First-principles data

Compound	Symmetry	Functional	Result
monoclinic BiSe2	C2/m, No. 12	r2SCAN+D3(BJ)	minimum first-shell distance around Se 2.354 Å; d_max from Se to its first coordination shell 2.956 Å
monoclinic Mg2Pb5S5Se2	Cm, No. 8	r²SCAN	minimum first-shell distance around Se 2.821 Å; d_max from Se to its first coordination shell 3.256 Å
monoclinic CuBSSe	Cc, No. 9	HSE06	minimum first-shell distance around Se 2.075 Å; d_max from Se to its first coordination shell 2.081 Å
monoclinic Ge3Se4	C2/m, No. 12	r²SCAN	minimum first-shell distance around Se 2.590 Å; d_max from Se to its first coordination shell 2.839 Å
Zr4PSe5	C2/m	r²SCAN	minimum first-shell distance around Se 2.671 Å; d_max from Se to its first coordination shell 2.775 Å
monoclinic Hf2VSe4Te2	C2/m, No. 12	r2SCAN+D3(BJ)	minimum first-shell distance around Se 2.570 Å; d_max from Se to its first coordination shell 2.603 Å
AuAsSe	P21/m	r²SCAN	minimum first-shell distance around Se 2.607 Å
monoclinic AsSe	P21/c, No. 14	r2SCAN+D3(BJ)	minimum first-shell distance around Se 2.381 Å; d_max from Se to its first coordination shell 2.397 Å
monoclinic Pb6S5Se	C2/m, No. 12	HSE06	minimum first-shell distance around Se 3.046 Å; d_max from Se to its first coordination shell 3.057 Å
HgZn4SeTe4	Cm	HSE06	minimum first-shell distance around Se 2.491 Å; d_max from Se to its first coordination shell 2.554 Å
monoclinic C4H9NO4Se	Pc, No. 7	r2SCAN+D3(BJ)	minimum first-shell distance around Se 1.940 Å; d_max from Se to its first coordination shell 1.945 Å
monoclinic As2Se3	C2/m, No. 12	HSE06+D3	minimum first-shell distance around Se 2.402 Å; d_max from Se to its first coordination shell 2.861 Å
monoclinic In2Ga4Te5Se	Cm, No. 8	HSE06+D3	minimum first-shell distance around Se 2.447 Å; d_max from Se to its first coordination shell 2.660 Å
HfTaSeTe3	Pm	r2SCAN+rVV10	minimum first-shell distance around Se 2.624 Å; d_max from Se to its first coordination shell 2.644 Å
monoclinic Cu4HfZrSe6	Pm, No. 6	r2SCAN+D3(BJ)	minimum first-shell distance around Se 2.441 Å; d_max from Se to its first coordination shell 2.789 Å
monoclinic Ag2ZnSiSSe3	Cm, No. 8	r²SCAN	minimum first-shell distance around Se 2.239 Å; d_max from Se to its first coordination shell 2.761 Å